[PBEsol] Pca2₁ HfO₂ with 12.5% Sc on cation sites, compensated by vacancies on 3.12% of O sites, film orientation (111), -2% biaxial strain, Hf₂₈Sc₄O₆₂ simulation cell, one quasi-random structure (remark: not checked against measurements): average low-frequency dielectric constant at constant strain = 22.7, film k value (static, out-of-plane, fixed strain) = 23.8, ⟨ε_∞⟩ = 5.08, ε_a at fixed strain (static, long axis) = 19.7, clamped static relative permittivity along b = 22.6, clamped static relative permittivity along the polar axis c = 25.7
[r²SCAN] vacancy-compensated Sr-doped Hf₀.₅Zr₀.₅O₂ (monoclinic, P21/c) with 6.25% Sr on cation sites and 3.12% vacancies on O sites, fully relaxed Hf₁₅Zr₁₅Sr₂O₆₂ supercell, one special quasi-random structure: average low-frequency dielectric constant at constant strain = 19.1, smallest principal static relative permittivity, strain-clamped = 16.0, middle principal static relative permittivity at fixed strain = 20.3, highest principal static k value at fixed strain = 20.9
[r²SCAN+rVV10] vacancy-compensated Bi-doped Hf₀.₅Zr₀.₅O₂ (monoclinic, P21/c) with 12.5% Bi on cation sites and 3.12% vacancies on O sites, fully relaxed Hf₁₄Zr₁₄Bi₄O₆₂ supercell, one special quasi-random structure: average low-frequency dielectric constant at constant strain = 21.1, smallest principal static relative permittivity, strain-clamped = 17.3, middle principal static relative permittivity at fixed strain = 21.3, highest principal static k value at fixed strain = 24.6
[PBEsol] Be-doped tetragonal (P42/nmc) Hf₀.₅Zr₀.₅O₂ with Be on 3.12% of cation sites and compensating vacancies on 1.56% of O sites, Zr₁₆Hf₁₅BeO₆₃ SQS supercell, one configuration, matched to the polar phase's (111) plane at -2% biaxial strain, own lowest-energy orientation (remark: the same calculation in r2SCAN+rVV10 missed its lab check; the tetragonal cell is distorted, and is tetragonal only on average): average low-frequency dielectric constant at constant strain = 33.9, clamped out-of-plane static dielectric constant, with the fourfold axis tilted about 55° from the normal = 30.6, smallest principal static relative permittivity, strain-clamped = 18.9, middle principal static relative permittivity at fixed strain = 34.8, highest principal static k value at fixed strain = 48.0
[r²SCAN] O-deficient Y-doped monoclinic ZrO₂ (P21/c), 6.25% of cations replaced by Y, 1.56% of O sites vacant to balance the dopant and 1.56% more vacant and uncompensated, fully relaxed Zr₃₀Y₂O₆₂ supercell, one special quasi-random structure (remark: not checked against measurements): average low-frequency dielectric constant at constant strain = 19.8, ⟨ε_∞⟩ = 4.95, smallest principal static relative permittivity, strain-clamped = 16.9, middle principal static relative permittivity at fixed strain = 20.3, highest principal static k value at fixed strain = 22.2
[LDA] ZrO₂, tetragonal, S.G. P42/nmc, cation sites 6.25% Al and 6.25% Ta, Zr₂₈Al₂Ta₂O₆₄ SQS supercell, one configuration, matched to the polar phase's (001) plane at 0% biaxial strain, own lowest-energy orientation (remark: the same calculation in r2SCAN+rVV10 missed its lab check; the tetragonal cell is distorted, and is tetragonal only on average): average low-frequency dielectric constant at constant strain = 37.3, clamped static out-of-plane κ for a fourfold axis lying in the film plane = 45.7, smallest principal static relative permittivity, strain-clamped = 19.5, middle principal static relative permittivity at fixed strain = 44.8, highest principal static k value at fixed strain = 47.6
[LDA] Si-alloyed anatase TiO₂ with 2 Si on the Ti sublattice per 8 formula units, disorder modeled by one quasirandom cell (C2/m), optimized at zero stress, ideal anatase cell axes with b ≥ a, monodomain, 0 K, strain held constant (remark: the same calculation in r2SCAN+rVV10 missed its lab check): avg. static dielectric constant κ = 28.1, static κ along the a axis = 30.5, b-axis static dielectric constant = 31.1, c-axis static dielectric constant = 22.6
[PBEsol] monoclinic P21/c phase of Hf₀.₅Zr₀.₅O₂ with 12.5% substitutional P on the cation sublattice, compensated by vacancies on 3.12% of the same sublattice, fully relaxed Zr₁₄Hf₁₃P₄O₆₄ supercell, one special quasi-random structure: average low-frequency dielectric constant at constant strain = 20.2, smallest principal static relative permittivity, strain-clamped = 17.3, middle principal static relative permittivity at fixed strain = 19.8, highest principal static k value at fixed strain = 23.6
[LDA] polar orthorhombic (Pca21) ZrO2 with Ca on 3.12% of the cation sites and Nb on 6.25% of the cation sites, stress-free, one quasi-random Zr29Nb2CaO64 cell: average low-frequency dielectric constant at constant strain = 25.3, ε_a at fixed strain (static, long axis) = 22.0, clamped static relative permittivity along b = 27.8, clamped static relative permittivity along the polar axis c = 25.9
[HSE06] lanthanum–titanium co-doped tetragonal Hf₀.₅Zr₀.₅O₂ (P42/nmc), on 6.25% and 3.12% of cation sites respectively, with 1.56% of O sites vacant as compensation, fully relaxed Zr₁₅Hf₁₄La₂TiO₆₃ supercell, one special quasi-random structure (remark: the same calculation in r2SCAN+rVV10 missed its lab check; the tetragonal cell is distorted, and is tetragonal only on average): average low-frequency dielectric constant at constant strain = 42.2, smallest principal static relative permittivity, strain-clamped = 21.1, middle principal static relative permittivity at fixed strain = 43.7, highest principal static k value at fixed strain = 61.8
[PBEsol] Y,Ta-codoped polar orthorhombic HfO₂ (Pca2₁) with 6.25% Y and 6.25% Ta on the cation sites, film orientation (001), +2% biaxial strain, Hf₂₈Y₂Ta₂O₆₄ simulation cell, one quasi-random structure (remark: not checked against measurements): average low-frequency dielectric constant at constant strain = 25.8, film k value (static, out-of-plane, fixed strain) = 25.3, ⟨ε_∞⟩ = 5.15, ε_a at fixed strain (static, long axis) = 22.0, clamped static relative permittivity along b = 30.2, clamped static relative permittivity along the polar axis c = 25.3
[LDA] tetragonal (P42/nmc) ZrO₂:Y,F with Y at a cation-site fraction of 12.5% and F at an anion-site fraction of 6.25%, fully relaxed Zr₂₈Y₄O₆₀F₄ supercell, one special quasi-random structure (remark: the same calculation in r2SCAN+rVV10 missed its lab check): average low-frequency dielectric constant at constant strain = 39.3, smallest principal static relative permittivity, strain-clamped = 22.2, middle principal static relative permittivity at fixed strain = 45.3, highest principal static k value at fixed strain = 50.4